Computed values

the (10-10) TaW₂ surface [P-3m1] (7.9 Å film) was studied in revPBE, where its density of states within about 0.2 eV of the Fermi energy equals 0.981 states/eV per atom.
the (0 1 0) GeNbScSi surface [Pmc2₁] (5.2 Å film) was studied in PBEsol, where its density of states within about 0.2 eV of the Fermi energy equals 0.926 states/eV per atom.
Within PBE, the (010) surface of FeCoB2 [Amm2] (7.2 Å film) is found to have a density of states within about 0.2 eV of the Fermi energy of 0.896 states/eV per atom, a spin polarisation of the electronic states near the Fermi level of -50.17 % and a largest local magnetic moment (spin contribution) of 2.139 Bohr magnetons.
AgAs₂CoSr [P4/nmm] was studied in vdW-DF-C09, where its density of states within about 0.2 eV of the Fermi energy equals 0.514 states/eV per atom.
the (0 1 0) As₂CoFe surface [Pmn2₁] (5.2 Å film) was studied in PBE (remark: doubtful), where its density of states within about 0.2 eV of the Fermi energy equals 1.141 states/eV per atom.
the (1 1 1) ordered Ca₀.₂₅Sr₀.₇₅ surface [Pm-3m] (10.2 Å film) was studied in PW91 (remark: doubtful), where its density of states within about 0.2 eV of the Fermi energy equals 0.951 states/eV per atom.
Within AM05, B₂CLuNi₂ [I4/mmm] is found to have a density of states within about 0.2 eV of the Fermi energy of 0.488 states/eV per atom.
Within optB86b-vdW, a slab cut parallel to the (001) plane of Cu (about 11 Å thick, with Pt for the outermost Cu) is found to have a density of states within about 0.2 eV of the Fermi energy of 0.673 states/eV per atom.
Within PBE, the (1 0 0) ordered Hf₀.₅Zr₀.₅Si₂ surface [Pmma] (7.3 Å film) is found to have a density of states within about 0.2 eV of the Fermi energy of 0.413 states/eV per atom.
the (1 1 1) Cu₃Ni surface [Pm-3m] (6.1 Å film) was studied in PBEsol (remark: doubtful), where its density of states within about 0.2 eV of the Fermi energy equals 0.481 states/eV per atom.
the (11-20) ordered W₀.₅Mo₀.₅B₂ surface [R3m] (9.0 Å film) was studied in PBEsol, where its density of states within about 0.2 eV of the Fermi energy equals 0.410 states/eV per atom.
Within PBEsol, the (10-10) N₆NbTa₅ surface [P-62m] (13.5 Å film) is found to have a density of states within about 0.2 eV of the Fermi energy of 0.382 states/eV per atom.
Within r²SCAN, the (0 1 0) NiPdSi₂ surface [Pmn2₁] (10.7 Å film) is found to have a density of states within about 0.2 eV of the Fermi energy of 0.305 states/eV per atom.
CuLaO₄Sr [I4mm] was studied in LDA, where its density of states within about 0.2 eV of the Fermi energy equals 0.246 states/eV per atom.
Within LDA, a slab cut parallel to the (0001) plane of Si₂Ta (about 9 Å thick) is found to have a density of states within about 0.2 eV of the Fermi energy of 0.774 states/eV per atom.
Within BLYP, the (10-10) C₂NbV surface [R-3m] (5.3 Å film) is found to have a density of states within about 0.2 eV of the Fermi energy of 0.504 states/eV per atom.
Within LDA, a nanosheet of Pt₃Se₈V [P-3m1] (2 layers) is found to have a density of states within about 0.2 eV of the Fermi energy of 0.343 states/eV per atom, a spin polarisation of the electronic states near the Fermi level of 71.12 % and a largest local magnetic moment (spin contribution) of 1.566 Bohr magnetons.
the (1 0 0) Au₂Ca₂Pb surface [P4/mbm] (4.0 Å film) was studied in WC (remark: doubtful), where its density of states within about 0.2 eV of the Fermi energy equals 0.601 states/eV per atom.
Within PBEsol, a slab cut parallel to the (10-10) plane of Al₃Pt₂ (about 11 Å thick, with Ga for the outermost Al) is found to have a density of states within about 0.2 eV of the Fermi energy of 0.320 states/eV per atom.
Within PBE, the (1 0 0) Cu₂Ge₂La surface [I4/mmm] (6.4 Å film) is found to have a density of states within about 0.2 eV of the Fermi energy of 0.567 states/eV per atom.
Within r²SCAN, GdS [Fm-3m] (remark: not the ground state) is found to have a density of states within about 0.2 eV of the Fermi energy of 0.509 states/eV per atom, a Fermi-surface average of vF of 7.643 10⁵ m/s, a spin polarisation of the electronic states near the Fermi level of -19.40 % and a largest local magnetic moment (spin contribution) of 6.954 Bohr magnetons.
Within PBEsol, the (110) surface of B11 ZrAg [P4/nmm] (7.3 Å film) is found to have a density of states within about 0.2 eV of the Fermi energy of 0.937 states/eV per atom.
the (0 0 1) NiS surface [Fm-3m] (9.3 Å film) was studied in PBE, where its density of states within about 0.2 eV of the Fermi energy equals 0.913 states/eV per atom.
the (11-20) delafossite CoO₂Pd surface (4.3 Å film) was studied in LDA, where its density of states within about 0.2 eV of the Fermi energy equals 0.957 states/eV per atom.
Within PBE, a slab cut parallel to the (001) plane of NiZr (about 8 Å thick, with Si for the outermost Ni) is found to have a density of states within about 0.2 eV of the Fermi energy of 1.068 states/eV per atom.
Within r²SCAN, the (0 0 1) O₂Ru surface [P4₂/mnm] (20.1 Å film) is found to have a density of states within about 0.2 eV of the Fermi energy of 0.449 states/eV per atom.
Within PBEsol, the (1 0 0) Ge₂Ni₂Sr surface [I4/mmm] (6.2 Å film) is found to have a density of states within about 0.2 eV of the Fermi energy of 0.553 states/eV per atom.
Within PBEsol, the (0 1 0) Mo₂Ta₃W surface [Amm2] (4.8 Å film) is found to have a density of states within about 0.2 eV of the Fermi energy of 1.073 states/eV per atom.
A slab cut parallel to the (001) plane of MoPt₂ (about 12 Å thick, with Pd for the outermost Pt) was studied in r2SCAN+rVV10, where its density of states within about 0.2 eV of the Fermi energy equals 0.888 states/eV per atom.
Within AM05, the (1 0 0) NiP₂Zr surface [P4/nmm] (3.6 Å film) is found to have a density of states within about 0.2 eV of the Fermi energy of 0.481 states/eV per atom.
the (1 1 0) Al₂CuNi surface [P4/mmm] (6.2 Å film) was studied in PBEsol (remark: doubtful), where its density of states within about 0.2 eV of the Fermi energy equals 0.409 states/eV per atom.
Within PBEsol, CsRb3 [Fm-3m] is found to have a density of states within about 0.2 eV of the Fermi energy of 0.957 states/eV per atom and a Fermi-surface average of vF of 5.390 10⁵ m/s.